Computed values

CaCdSe2 (Pmn21), (122) surface
functional: r²SCAN+rVV10
specific surface energy: 0.5 J/m2

Na4O4Sn (P-1)
functional: r2SCAN meta-GGA
magnetic moment per atom: 0.0 μB/atom

Al8O14Si (Cm)
functional: r2SCAN meta-GGA
E_form: -3.2 eV per atom

Ge3Mo5(110) slab (I4/mcm)
functional: DFT (PBEsol)
specific surface energy: 1.9 J/m2

CScTa (Pmmn)
functional: r2SCAN meta-GGA
cell volume per atom: 15 Å³ per atom

As4CdIn2Si(110) slab (I-42m)
functional: r²SCAN+rVV10
specific surface energy: 0.7 J/m2

Cu2S4SiZn (Pc)
functional: r2SCAN meta-GGA
shear modulus of elasticity: 39 GPa
elastic modulus: 101 GPa

BiCo2O6 (P-31m)
functional: HSE06 hybrid DFT
remark: the magnetic order is undecided
magnetic moment per atom: 0.0 μB/atom

Ca2GeRh3 (R-3m)
functional: r2SCAN meta-GGA
E_form: -0.7 eV per atom

cotunnite-type CaF2(010) slab
functional: r²SCAN+rVV10
specific surface energy: 0.9 J/m2
measured: CaF2 (Fm-3m): surface energy = 0.45 J/m² (298 K)

Al2Ga4O9 (C2/m)
functional: an independent-particle absorption spectrum (r²SCAN, shifted to HSE06's gap)
computed offset of the absorption edge above Eg: 0.10 eV
optical birefringence at 589 nm: 0.020
index of refraction at 589 nm: 1.82

GaNaTe4Zn2 (I-42m)
functional: HSE06 hybrid DFT
computed band gap Eg: 1.9 eV

FN2Na2 (R-3m)
functional: r²SCAN+rVV10
remark: the magnetic order is undecided
magnetic moment per atom: 0.1 μB/atom

Mo2Si3Ti3 (Amm2)
functional: r2SCAN meta-GGA
cell volume per atom: 15 Å³ per atom

Ba2HfO4 (I4/mmm)
functional: Boltzmann equation in the hybrid HSE06
coherence fraction κC/κL at 300 K (HSE06, BTE): 7.80 %
κL,max/κL,min at 300 K (HSE06, BTE): 1.35
min. principal κL (300 K, BTE, HSE06): 3.05 W m-1 K-1
average frequency-normalised phonon broadening at 300 K at the HSE06 level: 3.7 %
average lattice thermal conductivity at 300 K from the Boltzmann transport equation (HSE06): 3.77 W m-1 K-1

BaSSe2 (P21), temperature: 600, bands: hse06, carriers: electrons, doping: 19
functional: phonons at Γ and the response to a field (r²SCAN+rVV10)
relative permittivity εr (static, AMSET input): 12.6
effective polar optical phonon energy: 19 meV